Computed values

TlCuSe (P6₃/mmc, #194) / WC (remark: doubtful: differences from other cells or methods may come from unequal k-meshes, smearings or other settings) / incompressibility: 48 GPa
YSi₃ (Pm3̄m, #221) / MACE-MPA-0 (machine-learned potential) / incompressibility: 105 GPa
wurtzite-stannite Cu₂ZnSiSe₄ / rSCAN (remark: doubtful: it includes the strain energy of another functional's geometry) / formation energy from the elements: -0.49 eV/atom
Cs₂TaI₆ (P3̄m1, #164) / MS-PBEl (remark: doubtful: it relaxed to a cell whose proportions differ from the given one's by over 8%) / mean atomic volume: 53.8 Å³/atom